Computed values

When a sheet of PtSSe is calculated with DFT (PBE), the theoretical bandgap energy is 1.55 eV.